{"compound": "Pb3Pd5", "space_group": "C2/c", "system": "(110)-oriented surface", "method": "DFT-r2SCAN", "surface energy [J/m2]": 0.86}
{"compound": "GaInTeO6", "space_group": "P321", "method": "DFT-HSE06", "calculated least direct gap [eV]": 3.04, "calculated band gap with spin-orbit coupling [eV]": 3.04}
{"compound": "Nb2S3", "space_group": "Pc", "method": "DFT-r2SCAN", "energy of formation [eV/atom]": -1.28}
{"compound": "TaLu3O7", "space_group": "C2221", "method": "DFT-r2SCAN", "bulk modulus [GPa]": 160}
{"compound": "CoFeTi2", "space_group": "Fm-3m", "method": "DFT-r2SCAN", "largest atomic moment [μB]": 1.46, "magnetisation [T]": 0.21, "size of the spin polarisation at Fermi level [%]": 56}
{"compound": "manganese metagermanate", "space_group": "C2/c", "method": "DFT-HSE06", "energy of formation [eV/atom]": -1.85}
{"compound": "PbS3", "space_group": "P21/m", "method": "DFT-HSE06", "calculated band gap [eV]": 0.60}
{"compound": "Ac2Te3O12", "space_group": "C2/c", "method": "DFT-r2SCAN", "hole self-trapping energy [eV]": 1.12, "depth of the self-trapped hole's level [eV]": 3.03, "depth of the level of a hole self-trapped on O [eV]": 3.03}
{"compound": "Fe3MnSi4", "space_group": "R3", "method": "DFT-r2SCAN", "volume [Å³/atom]": 11.1}
{"compound": "AlRuTm2", "space_group": "P4/mmm", "system": "(110)-oriented surface", "method": "DFT-r2SCAN", "surface energy [J/m2]": 1.54}
{"compound": "GaSc31Se32S16", "space_group": "C2/m", "system": "(10-1)-oriented surface", "method": "DFT-r2SCAN", "surface energy [J/m2]": 0.50}
{"compound": "AuCu4Th", "space_group": "F-43m", "method": "DFT-r2SCAN", "volume [Å³/atom]": 15.6}
{"compound": "B2 NiHf", "space_group": "Pm-3m", "system": "(210)-oriented surface, no spin", "method": "DFT-r2SCAN", "work function [eV]": 3.77}
{"compound": "CuBaGe", "space_group": "P63/mmc", "method": "DFT-PBEsol", "density [g/cm³]": 6.06, "states at Fermi level [per eV per atom]": 0.76}
{"compound": "KSi2Se4", "space_group": "C2/m", "method": "r2SCAN+rVV10", "calculated band gap [eV]": 2.17}
{"compound": "Al8Cu6PbCaO24", "space_group": "Pm-3", "system": "(100)-oriented surface", "method": "DFT-r2SCAN", "work function [eV]": 5.70}
{"compound": "RuFe3", "space_group": "Fm-3m", "method": "DFT-r2SCAN", "density [g/cm³]": 8.94, "energy above competing phases [meV/atom]": 49, "cohesive energy [eV/atom]": 5.02, "states at Fermi level [per eV per atom]": 0.96}
{"compound": "stannite-type copper zinc silicon sulfide", "method": "DFT-r2SCAN", "bulk modulus [GPa]": 88}
{"compound": "Zr14N19", "space_group": "C2/m", "system": "H in an interstitial position (H_i)", "method": "DFT-r2SCAN", "binding energy of one added H atom [eV]": 2.05, "volume that one added H atom takes up [Å³]": 1.9, "change of the cell's net moment with one H atom added [μB]": 0.00}
{"compound": "Ag5Au2In5S12O48", "space_group": "P2/m", "system": "(10-1)-oriented surface", "method": "DFT-r2SCAN", "surface energy [J/m2]": 0.29}
{"compound": "wurtzite-stannite MgCu2SiSe4", "method": "DFT-HSE06", "energy of formation [eV/atom]": -0.69}
{"compound": "Cu6Ni30Ta6NaTe6", "space_group": "Cmmm", "method": "r2SCAN+rVV10", "energy of formation [eV/atom]": -0.24}
{"compound": "CdSnAs2", "space_group": "Pbam", "measured": "CdSnAs2 (chalcopyrite, I-42d): density 5.71 g/cm³ (298 K)", "method": "DFT-PBEsol", "density [g/cm³]": 5.52, "energy above competing phases [meV/atom]": 54, "states at Fermi level [per eV per atom]": 0.01}
{"compound": "TFE", "space_group": "P21/c", "method": "rev-vdW-DF2", "net moment [μB/atom]": 0.00}
{"compound": "barium zincate", "space_group": "P3121", "method": "DFT-r2SCAN", "density [g/cm³]": 5.80, "energy above competing phases [meV/atom]": -11, "cohesive energy [eV/atom]": 4.56}
{"compound": "TaGaCa2O6", "space_group": "P21/c", "method": "DFT-HSE06", "calculated least direct gap [eV]": 6.19, "calculated band gap with spin-orbit coupling [eV]": 6.02}
{"compound": "SnIrAs", "space_group": "Pmn21", "method": "DFT-HSE06", "calculated band gap [eV]": 0.19}
{"compound": "GeSiSe3", "space_group": "P21/c", "system": "(110)-oriented surface", "method": "r2SCAN+D4", "surface energy [J/m2]": 0.19}
{"compound": "Pd2IrTi2", "space_group": "I4/mmm", "method": "DFT-r2SCAN", "volume [Å³/atom]": 15.1}
{"compound": "Ta2ZrHfLa2O12", "space_group": "Pc", "method": "evGW0 from r2SCAN", "least direct gap by evGW0 [eV]": 6.60}
{"compound": "NiSrSi4O10", "space_group": "P4/ncc", "method": "DFT-HSE06", "calculated band gap [eV]": 3.65}
{"compound": "Ti3Ge", "space_group": "P42/n", "method": "DFT-r2SCAN", "net moment [μB/atom]": 0.00}